Simulation summary

SnIn8(110) slab (#139), 6.8 Å film | DFT-r2SCAN | work function: 4.18 eV